Computed values

r²SCAN predicts that GaAu2Sc2 in P4/mbm has an Au NQCC (absolute value) of 219 MHz and a highest pure quadrupole resonance frequency of gold of 126 MHz.
r2SCAN with spin–orbit coupling predicts that MnCr2C in Cmcm has an orbital moment per Cr atom (M ∥ c) of -0.006 μB, an orbital moment per Mn atom (M ∥ c) of 0.005 μB and an orbital magnetic moment of manganese with spins along the b axis of 0.011 μB.
r2SCAN with spin–orbit coupling gives CrK2H5 in P4/mmm an orbital moment per Cr atom (M ∥ c) of -0.011 μB and a Cr orbital moment for magnetization along the a axis of -0.017 μB.
r²SCAN predicts that Sr2Pt3AuSn4 in P-4m2 has an Au NQCC (absolute value) of 43.5 MHz and a highest pure quadrupole resonance frequency of gold of 21.8 MHz.
r2SCAN+rVV10 gives NpRbS3 in Pm-3m an ω_p of 0.84 eV, a square root of the mean-square Fermi velocity of 1.66 ×10⁵ m/s, a ρλ of 145 ×10⁻¹⁶ Ω m² and a transport spin polarization of 100 %.
r2SCAN+rVV10 gives TcLa7Cl12 in R-3 a computed bandgap energy of 0.3 eV.
r2SCAN+rVV10 with HSE06 band edges gives F-site Cl (Cl(F)) in C32H28F6N8O4Zn in P-1 (site 2i at 0.5 1.0 0.66, in equilibrium with the phases into which the crystal would decompose) a formation energy in the 0 charge state with the Fermi level at the valence band maximum of 0.68 eV.
HSE06 gives interstitial Ag in amorphous La2Si2O7 (remark: this method missed its lab check; a learned potential made the glass; only 2 of 6 sites gave a value) a σ[ε_vert(+1→0) − E_VBM] over sites of 0.09 eV.
HSE06 predicts that N on C's site in MgB2C2 in Cmce (site 8e at 0.25 0.43 0.25) has a (0/1+) CTL above the VBM of 1.84 eV.
r2SCAN with spin–orbit coupling gives CoZnAs in P4/nmm a Co orbital moment for magnetization along the a axis of 0.028 μB.
r²SCAN gives Ga6Au3Sr2 in P-62m an Au NQCC (absolute value) of 144 MHz and a highest pure quadrupole resonance frequency of gold of 75.2 MHz.
r2SCAN+rVV10 gives C2/c Y2SiO5(10-1) on R-3m CuRhO2(10-14) a work of separation W_sep of 1.07 J/m² and an interface dipole Δ of -0.77 eV.
r2SCAN with spin–orbit coupling gives SrFe3Si2 in P63/mmc an orbital moment per Sr atom (M ∥ c) of -0.001 μB, an orbital moment per Si atom (M ∥ c) of -0.002 μB, a Sr orbital moment for magnetization along the a axis of -0.004 μB and a Si orbital moment for magnetization along the a axis of 0.000 μB.
r2SCAN with spin–orbit coupling gives Ni4IrCu3 in P2/c a magnetocrystalline anisotropy energy per unit volume of 2.64 MJ/m³, a magnetocrystalline energy of 0.30 meV per magnetic atom, a μ₀H_K of 17 T, a magnetic hardness parameter κ of 4.71 and a theoretical maximum energy product of 30 kJ/m³.
r²SCAN gives Ta2CrZn2O8 in P-1 a Néel temperature T_N of 16 K, a magnetic ordering temperature in the mean-field approximation of 146 K, an asymptotic Curie temperature of -146 K, a magnon bandwidth of 16 meV, a highest magnon speed of 6.3 km/s and a magnon velocity (minimum) of 0.31 km/s.
r2SCAN with spin–orbit coupling gives MoWSeS3 in P3m1 (remark: The undoped crystal's own electrons and holes change the coefficient by 10 μV/K or more up to 10¹⁹ per cm³ at 900 K, and the second set's often at heavier doping and lower temperature too. Those values hang on the gap, and on giving electrons and holes the same relaxation time. r2SCAN usually makes a gap too narrow. HSE06 gives these bands a gap of 1.08 eV) an undoped electrical conductivity over relaxation time along the c axis at 900 K of 0.0060 ×10¹⁸ per Ω m s.